{"formula": "Ag2Al3", "sg": "P-3m1", "case": "-1.5% uniaxial strain along [0001]", "xc": "EAM (force field)", "volume per atom [Å^3/atom]": 19.2}
{"formula": "IrGe", "sg": "Pnma", "case": "+0.5% biaxial strain in the (001) plane", "xc": "DFT-r2SCAN", "longest Ir–X distance (X = first-shell neighbor) [Å]": 3.179, "out-of-plane strain ε⊥ for the (001) orientation [%]": -0.538}
{"formula": "ScTi6W", "sg": "P-6m2", "xc": "DFT-PBE", "density of electronic states g(E) within roughly 0.2 eV on either side of the Fermi level [states/eV per atom]": 1.329}
{"formula": "Sc5Al2N7", "sg": "R-3m", "case": "ε_biax = +0.5% in the (0001) plane", "xc": "DFT-PBE", "remark": "doubtful: the gap is so narrow that the bands may be crossed or inverted", "computed minimum direct band gap [eV]": 1.129}
{"formula": "copper gallium diselenide", "sg": "P4/mmm", "case": "-1.5% strain applied along the [001] axis", "xc": "DFT-PBEsol", "remark": "doubtful", "uniaxial stress (+ tensile, − compressive) [GPa]": -2.967}
{"formula": "CuIn2SnO6", "sg": "P-6m2", "case": "at a pressure of 10 GPa", "xc": "DFT-r2SCAN", "magnetic moment [μB/atom]": 0.12}
{"formula": "Pd6Ge2Si", "sg": "P-6", "xc": "DFT-PBEsol", "density of electronic states g(E) within roughly 0.4 eV on either side of the Fermi level [states/eV per atom]": 0.236}
{"formula": "ordered Ta1.5Nb0.5O5", "sg": "Pm", "case": "(001) plane strained biaxially by +1.6%, remaining dimensions unchanged", "xc": "DFT (LDA)", "me* [m0]": 0.62}
{"formula": "LaYAl2O6", "sg": "R32", "case": "ε_biax = -0.5% in the (0001) plane", "xc": "LAK", "E_strain [meV atom⁻¹]": 0.951, "direction-averaged in-plane stress σip (positive for tension) [GPa]": -2.468}
{"formula": "ordered MoS0.5Se1.5", "sg": "P3m1", "case": "ε_biax = +2% in the (0001) plane", "xc": "rev-vdW-DF2", "out-of-plane strain ε⊥ for the (0001) orientation [%]": -0.922}
{"formula": "Ga2Al5As7", "sg": "C2", "case": "C2 configuration, 43% heteroatomic pairs", "xc": "DFT-PBE", "remark": "doubtful: it includes the strain energy of another functional's geometry", "energy difference ΔE with respect to the C2 arrangement having 48% dissimilar-atom pairs [meV atom⁻¹]": -0.149}
{"formula": "PbCdSSe", "sg": "R3m", "xc": "DFT-PBEsol", "computed electronic band gap [eV]": 0.50}
{"formula": "Cr2AlAs", "sg": "P2_1", "case": "ε_biax = +3% in the (100) plane", "xc": "rSCAN", "density of electronic states g(E) within roughly 0.2 eV on either side of the Fermi level [states/eV per atom]": 0.709, "spin polarization P close to the Fermi level [%]": 3.09, "maximum local spin moment [μB]": 2.078}
{"formula": "GeSiO4", "sg": "P2", "case": "-0.5% uniaxial strain along [001]", "xc": "HSE06@PBE", "computed electronic band gap [eV]": 6.37}
{"formula": "Ca2ZnN2", "sg": "I4/mmm", "case": "ε_biax = +0.8% in the (001) plane", "xc": "DFT-PBEsol", "out-of-plane strain ε⊥ for the (001) orientation [%]": -0.287}
{"formula": "TiTaSiGe", "sg": "Pmmm", "case": "-3% biaxial strain in the (001) plane", "xc": "AM05", "remark": "doubtful: the average over energy may be far from the value at the Fermi level itself, and can even change the other way", "density of electronic states g(E) within roughly 0.2 eV on either side of the Fermi level [states/eV per atom]": 0.527}
{"formula": "NaInBr4", "sg": "P3m1", "xc": "PBE+D3(BJ)", "formation energy from the elements [eV atom⁻¹]": -1.00}
{"formula": "beta-zinc metaphosphate", "case": "+1% strain along [010], no Poisson relaxation", "xc": "PET-OMat-S (machine-learned potential)", "E_strain [meV atom⁻¹]": 0.344, "uniaxial stress (+ tensile, − compressive) [GPa]": 0.767}
{"formula": "AgCuHgI4", "sg": "P222", "case": "ε_biax = -2% in the (001) plane", "xc": "DFT-PBE", "E_strain [meV atom⁻¹]": 2.368, "direction-averaged in-plane stress σip (positive for tension) [GPa]": -0.483}
{"formula": "Ba2BiTaO6", "sg": "P4/mmm", "case": "at a pressure of 5 GPa", "xc": "DFT-r2SCAN", "length of lattice vector a [Å]": 4.243, "lattice parameter c [Å]": 8.515, "D_calc [g/cc]": 8.240, "average distance from each atom to its closest neighbor [Å]": 2.233, "minimum distance from Bi to its nearest neighbors [Å]": 2.121, "longest Bi–X distance (X = first-shell neighbor) [Å]": 2.341}
{"formula": "wolframite-type gallium tantalate", "xc": "DFT-PBEsol", "formation energy from the elements [eV atom⁻¹]": -2.53}
{"formula": "c-boron arsenide", "xc": "GW (G0W0@PBE)", "computed minimum direct band gap [eV]": 4.123, "measured": "smallest direct gap = 4.12 eV (298 K, ellipsometry)"}
{"formula": "Mg5S2Se2Te", "sg": "R3m", "xc": "PET-OMat-S+D3(BJ) (machine-learned potential)", "bulk modulus B0 [GPa]": 49}
{"formula": "ordered Sc0.5Al0.5N", "sg": "R-3m", "xc": "vdW-DF-cx", "me* [m0]": 0.36}
{"formula": "PbGe3", "sg": "P-4m2", "xc": "DFT-PBE", "bulk modulus B0 [GPa]": 44}
{"formula": "Sc3C2I", "sg": "P-3m1", "xc": "WC", "formation energy from the elements [eV atom⁻¹]": -0.81}
{"formula": "ordered Sn0.75Ge0.25O2", "sg": "R-3", "xc": "HSE06@PBE", "computed electronic band gap [eV]": 1.91}
{"formula": "CuSnO2", "sg": "I4mm", "xc": "MACE-MPA-0 (machine-learned potential)", "formation energy from the elements [eV atom⁻¹]": -1.03}
{"formula": "tungsten mononitride", "sg": "P6_3mc", "xc": "vdW-DF-cx", "density of electronic states g(E) within roughly 0.2 eV on either side of the Fermi level [states/eV per atom]": 0.685, "mean Fermi velocity ⟨vF⟩ [10⁵ m/s]": 3.634, "total energy with respect to the NiAs structure type [meV atom⁻¹]": 184.5}
{"formula": "ZrTi3Si2Ge2", "sg": "Pmm2", "case": "at a pressure of 16 GPa", "xc": "DFT-r2SCAN", "density of electronic states g(E) within roughly 0.2 eV on either side of the Fermi level [states/eV per atom]": 0.480}
{"formula": "MnCuTe2", "sg": "P-3m1", "xc": "PET-OMat-S (machine-learned potential)", "formation energy from the elements [eV atom⁻¹]": -0.09}
{"formula": "hexagonal perovskite cesium magnesium chloride", "case": "ε_biax = -4.5% in the (0001) plane", "xc": "PET-OMAD-S (machine-learned potential)", "E_strain [meV atom⁻¹]": 16.09, "direction-averaged in-plane stress σip (positive for tension) [GPa]": -2.411}